Simulation summary

crystal, space group, case, theory, remark, result, observed
Hf2TaSe3Te3, P3m1, -, r2SCAN+rVV10, -, density of states within about 0.2 eV of the Fermi level 0.393 states/eV per atom, -
tetragonal NiIn4Ag, No. 123, +0.5% biaxial strain in the (001) plane, r²SCAN, -, density of states within about 0.2 eV of the Fermi level 0.403 states/eV per atom, -
cubic AuRh7, No. 225, -, DFT-LDA, -, density of states within about 0.2 eV of the Fermi level 1.679 states/eV per atom, -
tetragonal Ga2Mg5Bi, No. 139, "+1.6% biaxial strain in the (001) plane, other dimensions held", r2SCAN+rVV10, -, density of states within about 0.2 eV of the Fermi level 0.381 states/eV per atom, -
Ni3Rh5, P4/mmm, -, BEEF-vdW, -, density of states within about 0.2 eV of the Fermi level 1.700 states/eV per atom, -
Nb2Si3C5, I-4m2, -2.4% biaxial strain in the (001) plane, r²SCAN, -, "density of states within about 0.2 eV of the Fermi level 0.249 states/eV per atom; energy relative to the unstrained cell 16.04 meV/atom; mean in-plane stress, positive in tension -9.091 GPa", -
cubic CdSe, No. 225, +1.5% uniaxial strain along [001], MS2, -, "density of states within about 0.2 eV of the Fermi level 0.212 states/eV per atom; mean Fermi velocity 3.419 10⁵ m/s; energy relative to the unstrained cell 1.360 meV/atom; uniaxial stress, positive in tension 1.276 GPa", -
rhombohedral Ta2WB6, No. 166, +2% uniaxial strain along [11-20], MS-PBEl, -, "density of states within about 0.2 eV of the Fermi level 0.368 states/eV per atom; energy relative to the unstrained cell 5.291 meV/atom; uniaxial stress, positive in tension 9.291 GPa", -
rhombohedral Rh2Pt3Cu2, No. 160, -, rMS-RPBEl, -, density of states within about 0.2 eV of the Fermi level 1.226 states/eV per atom, -
tetragonal Nb8Re, No. 139, -, r²SCAN, -, density of states within about 0.2 eV of the Fermi level 1.088 states/eV per atom; shear modulus (Hill average) 27.58 GPa; Young's modulus (Hill average) 78.99 GPa; elastic constant C11 277.5 GPa; elastic constant C12 134.5 GPa; elastic constant C13 159.6 GPa, -
IrB2, Pmmn, -, WC, -, density of states within about 0.2 eV of the Fermi level 0.272 states/eV per atom, -
trigonal W2Ru, No. 164, -, HSE, -, density of states within about 0.2 eV of the Fermi level 0.779 states/eV per atom, -
tetragonal Sc2FeAl4Sn2, No. 139, -, AM05, -, density of states within about 0.2 eV of the Fermi level 0.334 states/eV per atom, -
Ir5Pd, Cmmm, -, r²SCAN, -, density of states within about 0.2 eV of the Fermi level 1.070 states/eV per atom, -
C40 TaSi2, No. 181, +1% uniaxial strain along [11-20], AM05, -, "density of states within about 0.2 eV of the Fermi level 0.362 states/eV per atom; energy relative to the unstrained cell 1.600 meV/atom; uniaxial stress, positive in tension 3.667 GPa", -
monoclinic NbWMoSe6, No. 8, at 3 GPa, r²SCAN, -, density of states within about 0.2 eV of the Fermi level 0.378 states/eV per atom, -
CuIr7, Fm-3m, "-3% biaxial strain in the (001) plane, other dimensions held", r2SCAN+SOC, "doubtful: the average over energy may be far from the value at the Fermi level itself, and can even change the other way", density of states within about 0.2 eV of the Fermi level 1.051 states/eV per atom, -
monoclinic Pb2Ge3C, No. 8, at 4 GPa, DFT-LDA, -, density of states within about 0.2 eV of the Fermi level 0.120 states/eV per atom, -
tetragonal Ti4RuAu, No. 123, on the lattice of Zr4RuAu, SCAN, -, density of states within about 0.2 eV of the Fermi level 0.724 states/eV per atom, -
monoclinic La4VP2Se, No. 10, -, DFT-LDA, not the ground state, density of states within about 0.2 eV of the Fermi level 0.565 states/eV per atom; spin polarisation near the Fermi level 16.45 %; largest spin moment on one atom 3.672 μB, -
Mo3NbCN3, Amm2, -, DFT-LDA, -, density of states within about 0.2 eV of the Fermi level 0.379 states/eV per atom, -
cubic Ba2SrRhSe6, No. 225, -, BLYP, -, density of states within about 0.2 eV of the Fermi level 1.453 states/eV per atom; largest spin moment on one atom 0.000 μB, -
tetragonal Y2IrCo, No. 123, -, WC, -, density of states within about 0.2 eV of the Fermi level 0.425 states/eV per atom; mean Fermi velocity 5.547 10⁵ m/s; spin polarisation near the Fermi level 8.87 %; largest spin moment on one atom 0.784 μB, -
tetragonal Y2OsPt3Si4, No. 115, +1.2% biaxial strain in the (001) plane, r2SCAN-L, -, density of states within about 0.2 eV of the Fermi level 0.301 states/eV per atom, -
Ni4Ru5Cu, P4/mmm, -, GGA-PBEsol, -, density of states within about 0.2 eV of the Fermi level 1.308 states/eV per atom; shear modulus (Hill average) 119.6 GPa; Young's modulus (Hill average) 313.5 GPa; elastic constant C11 407.3 GPa; elastic constant C12 221.4 GPa; elastic constant C13 223.3 GPa, -
tetragonal Sc2FeGa4Ge2, No. 139, -, GAM, -, density of states within about 0.2 eV of the Fermi level 0.403 states/eV per atom, -
B2 RhMn, -, -, rSCAN, -, density of states within about 0.2 eV of the Fermi level 0.845 states/eV per atom; mean Fermi velocity 3.994 10⁵ m/s; spin polarisation near the Fermi level 67.43 %; largest spin moment on one atom 3.718 μB, "RhMn (tetragonal CuAu (L1_0) type, P4/mmm): ordered moment 2.3 μB (for Mn, 77 K, neutron diffraction)"
Lu2ZnNi2, Immm, -, HSE12s+SOC, -, density of states within about 0.2 eV of the Fermi level 0.486 states/eV per atom, -
AgInSn, F-43m, on the lattice of CuInSn, MS-PBEl, -, density of states within about 0.2 eV of the Fermi level 0.310 states/eV per atom; mean Fermi velocity 12.23 10⁵ m/s, -
Ba2Au4InSi3, P-4m2, -, DFT-LDA, -, density of states within about 0.2 eV of the Fermi level 0.456 states/eV per atom, -
tetragonal Y2Ni3MnGe4, No. 115, -, MS-PBEl, -, density of states within about 0.2 eV of the Fermi level 0.489 states/eV per atom; spin polarisation near the Fermi level 6.06 %; largest spin moment on one atom 3.312 μB, -
ZrPoTe, P63mc, -, HSE06+D3(BJ), -, density of states within about 0.2 eV of the Fermi level 0.238 states/eV per atom, -